Task: estimate the DFT (r2SCAN) result for Sr₃Zn₄Ga₂ (space group C2/m, No. 12).
Answer: absorption of a small sphere in water (400 to 700 nm) 37 μm²/μm³ and absorption of a small sphere in water (700 to 1350 nm) 5.0 μm²/μm³

Task: estimate the DFT (r2SCAN) result for Pt₅Cu (space group C2/m, No. 12).
Answer: absorption of a small sphere in water (400 to 700 nm) 13 μm²/μm³ and absorption of a small sphere in water (700 to 1350 nm) 2.0 μm²/μm³

Task: estimate the r2SCAN+rVV10 result for Ir₄SnBi₁₂ (space group Im3̄, No. 204).
Answer: absorption of a small sphere in water (400 to 700 nm) 10 μm²/μm³ and absorption of a small sphere in water (700 to 1350 nm) 3.0 μm²/μm³

Q: What does DFT (r2SCAN) give for LaSc₂Zn (space group P4/mmm, No. 123)?
A: The absorption of a small sphere in water (400 to 700 nm) is 16 μm²/μm³ and the absorption of a small sphere in water (700 to 1350 nm) is 4.9 μm²/μm³.

Q: What does DFT (r2SCAN) give for TaRh4In3 (space group P4/mmm)?
A: The absorption of a small sphere in water (400 to 700 nm) is 17 μm²/μm³ and the absorption of a small sphere in water (700 to 1350 nm) is 5.3 μm²/μm³.

Task: estimate the DFT (r2SCAN) result for Ta₃Ru (space group Cmcm, No. 63).
Answer: absorption of a small sphere in water (400 to 700 nm) 11 μm²/μm³ and absorption of a small sphere in water (700 to 1350 nm) 3.2 μm²/μm³

Task: estimate the DFT (r2SCAN) result for Sr3Ag2Zn4 (space group C2/m).
Answer: absorption of a small sphere in water (400 to 700 nm) 27 μm²/μm³ and absorption of a small sphere in water (700 to 1350 nm) 6.5 μm²/μm³

Task: estimate the DFT (r2SCAN) result for Pd5AuBi2 (space group Pmma).
Answer: absorption of a small sphere in water (400 to 700 nm) 15 μm²/μm³ and absorption of a small sphere in water (700 to 1350 nm) 5.6 μm²/μm³

Q: What does DFT (r2SCAN) give for Ca3Pd3Ga8 (space group C2/m)?
A: The absorption of a small sphere in water (400 to 700 nm) is 16 μm²/μm³ and the absorption of a small sphere in water (700 to 1350 nm) is 4.1 μm²/μm³.

Q: What does DFT (r2SCAN) give for Mg₃RhAl₃Ge₂ (space group P6̄2m, No. 189)?
A: The absorption of a small sphere in water (400 to 700 nm) is 12 μm²/μm³ and the absorption of a small sphere in water (700 to 1350 nm) is 6.5 μm²/μm³.

Q: What does DFT (r2SCAN) give for MgCuAu₂ (space group P4/mmm, No. 123)?
A: The absorption of a small sphere in water (400 to 700 nm) is 22 μm²/μm³ and the absorption of a small sphere in water (700 to 1350 nm) is 1.7 μm²/μm³.

Task: estimate the DFT (r2SCAN) result for Sc₃Pd₂CuIn₃ (space group P6̄2m, No. 189).
Answer: absorption of a small sphere in water (400 to 700 nm) 17 μm²/μm³ and absorption of a small sphere in water (700 to 1350 nm) 3.7 μm²/μm³

Task: estimate the DFT (r2SCAN) result for Zr₈C₂N₃ (space group C2/m, No. 12).
Answer: absorption of a small sphere in water (400 to 700 nm) 17 μm²/μm³ and absorption of a small sphere in water (700 to 1350 nm) 6.3 μm²/μm³

Q: What does DFT (r2SCAN) give for KRh2P2 (space group I4/mmm)?
A: The absorption of a small sphere in water (400 to 700 nm) is 13 μm²/μm³ and the absorption of a small sphere in water (700 to 1350 nm) is 9.0 μm²/μm³.

Q: What does DFT (r2SCAN) give for Zr₂Ag (space group P4/nmm, No. 129)?
A: The absorption of a small sphere in water (400 to 700 nm) is 14 μm²/μm³ and the absorption of a small sphere in water (700 to 1350 nm) is 5.8 μm²/μm³.

Task: estimate the DFT (r2SCAN) result for Zr2TiIr9 (space group P4/mmm).
Answer: absorption of a small sphere in water (400 to 700 nm) 8.2 μm²/μm³ and absorption of a small sphere in water (700 to 1350 nm) 4.9 μm²/μm³

Task: estimate the DFT (r2SCAN) result for Ti₃Nb₂Mo₃ (space group Immm, No. 71).
Answer: absorption of a small sphere in water (400 to 700 nm) 13 μm²/μm³ and absorption of a small sphere in water (700 to 1350 nm) 4.0 μm²/μm³

Q: What does DFT (r2SCAN) give for Y₂Pt₄Al₃Si (space group P4̄m2, No. 115)?
A: The absorption of a small sphere in water (400 to 700 nm) is 23 μm²/μm³ and the absorption of a small sphere in water (700 to 1350 nm) is 5.2 μm²/μm³.

Q: What does DFT (r2SCAN) give for LaNi₄Al (space group Cmmm, No. 65)?
A: The absorption of a small sphere in water (400 to 700 nm) is 19 μm²/μm³ and the absorption of a small sphere in water (700 to 1350 nm) is 4.2 μm²/μm³.

Q: What does DFT (r2SCAN) give for TaFe₄ (space group I4/m, No. 87)?
A: The absorption of a small sphere in water (400 to 700 nm) is 11 μm²/μm³ and the absorption of a small sphere in water (700 to 1350 nm) is 5.1 μm²/μm³.

Q: What does DFT (r2SCAN) give for K₃Na₂AlF₉ (space group P3̄m1, No. 164)?
A: The absorption of a small sphere in water (400 to 700 nm) is 0.10 μm²/μm³ and the absorption of a small sphere in water (700 to 1350 nm) is 3.6 μm²/μm³.

Task: estimate the DFT (r2SCAN) result for Ca3Mg2 (space group P4/mbm).
Answer: absorption of a small sphere in water (400 to 700 nm) 74 μm²/μm³ and absorption of a small sphere in water (700 to 1350 nm) 2.7 μm²/μm³

Q: What does DFT (r2SCAN) give for La3Mg3Ru2 (space group C2/m)?
A: The absorption of a small sphere in water (400 to 700 nm) is 18 μm²/μm³ and the absorption of a small sphere in water (700 to 1350 nm) is 6.1 μm²/μm³.

Q: What does DFT (r2SCAN) give for CaPd₄AlSn₂ (space group R3̄m, No. 166)?
A: The absorption of a small sphere in water (400 to 700 nm) is 30 μm²/μm³ and the absorption of a small sphere in water (700 to 1350 nm) is 5.2 μm²/μm³.

Q: What does DFT (r2SCAN) give for SrLaAuZn (space group F4̄3m, No. 216)?
A: The absorption of a small sphere in water (400 to 700 nm) is 37 μm²/μm³ and the absorption of a small sphere in water (700 to 1350 nm) is 7.4 μm²/μm³.

Task: estimate the DFT (r2SCAN) result for Ba2Zn4Ge3Si (space group P-4m2).
Answer: absorption of a small sphere in water (400 to 700 nm) 11 μm²/μm³ and absorption of a small sphere in water (700 to 1350 nm) 7.0 μm²/μm³

Q: What does r2SCAN+rVV10 give for BaTiSe3 (space group C2221)?
A: The absorption of a small sphere in water (400 to 700 nm) is 11 μm²/μm³ and the absorption of a small sphere in water (700 to 1350 nm) is 3.4 μm²/μm³.

Q: What does DFT (r2SCAN) give for HfMnNiAl5 (space group I4mm)?
A: The absorption of a small sphere in water (400 to 700 nm) is 12 μm²/μm³ and the absorption of a small sphere in water (700 to 1350 nm) is 4.1 μm²/μm³.

Q: What does DFT (r2SCAN) give for LaScSi4 (space group Pbam)?
A: The absorption of a small sphere in water (400 to 700 nm) is 16 μm²/μm³ and the absorption of a small sphere in water (700 to 1350 nm) is 4.2 μm²/μm³.

Q: What does DFT (r2SCAN) give for Y3Pt5Cu2 (space group P4/mbm)?
A: The absorption of a small sphere in water (400 to 700 nm) is 20 μm²/μm³ and the absorption of a small sphere in water (700 to 1350 nm) is 4.6 μm²/μm³.

Q: What does DFT (r2SCAN) give for ScTiCu (space group P4/nmm, No. 129)?
A: The absorption of a small sphere in water (400 to 700 nm) is 21 μm²/μm³ and the absorption of a small sphere in water (700 to 1350 nm) is 5.1 μm²/μm³.

Task: estimate the DFT (r2SCAN) result for MgInSn₄ (space group C2/m, No. 12).
Answer: absorption of a small sphere in water (400 to 700 nm) 7.3 μm²/μm³ and absorption of a small sphere in water (700 to 1350 nm) 1.6 μm²/μm³